DFT results

clean Ir(111), Ru atom (bonded to 6 C, and to 4 Ir of the surface) of intact adsorbed RuCp2, coverage 0.98 per nm² by RPBE ΔSCF on r²SCAN+rVV10 geometries (remark: not checked against measurements; partly dissociated, with a bond stretched by over 18%; at best metastable, as a reacted form is lower; less sure for a transition metal in a compound) => core-level Ru 3d5/2 binding-energy shift (relative to Ru bonded to 10 C in gaseous RuCp2, after adding the adsorbate-free surface's work function) -0.41 eV
bare Ru(0001), Ru atom (bonded to H and 6 C, and to 3 Ru of the surface) of intact adsorbed RuCp2, coverage 0.99 per nm² by PBEsol ΔSCF on r²SCAN+rVV10 geometries (remark: not checked against measurements; partly dissociated, with a bond stretched by over 18%; less sure for a transition metal in a compound) => core-level Ru 3d5/2 binding-energy shift (relative to Ru bonded to 10 C in gaseous RuCp2, after adding the adsorbate-free surface's work function) -0.66 eV